Within r²SCAN, rhombohedral Sr₂Pd [R3̄m, no. 166] is found to have an average volume per atom of 39 A^3/atom. tetragonal HoPd₅Ge [P4/mmm, no. 123] was studied in PBEsol, Reuss's bound at 300 K, where its BR (300 K, PBEsol) equals 145.6 GPa. LaCuSb2 [P4/nmm] was studied in PBEsol, where its total magnetic moment per atom equals 0.0 Bohr magnetons per atom. monoclinic GaSbO₄ (gallium antimonate) [P2/c, no. 13] was studied in a calculation of effective masses (r2SCAN on HSE06's structure, without spin-orbit coupling), where its mean hole effective mass mh* equals 4.10 mₑ, its DOS effective mass of electrons mde equals 0.24 mₑ, its smallest principal value of the conduction-band effective mass tensor equals 0.23 mₑ, its largest principal value of the conduction-band effective mass tensor equals 0.26 mₑ, its splitting between the lowest and next conduction bands at the conduction band minimum equals 3.87 eV and its hole DOS mass equals 8.71 mₑ. Within r²SCAN, KNbSiO5 [Cm] is found to have a total magnetic moment per atom of 0.0 Bohr magnetons per atom. trigonal Li₂HfN₂ [P3̄m1, no. 164] was studied in r²SCAN, where its electronic contribution to the dielectric constant equals 6.43, its lowest optical phonon frequency at Γ equals 192 cm⁻¹ and its highest zone-centre vibrational frequency including the LO shift equals 700 cm⁻¹. Within r²SCAN, tetragonal RhIrAl₂ [P4/mmm, no. 123] is found to have a r2SCAN resistivity of a square wire of width 8 nm at 300 K of 38.1 μΩ cm. KAuTe2 [P4/mbm] was studied in DD-r2SCANH with spin-orbit coupling, where its calculated bandgap energy equals 1.1 eV.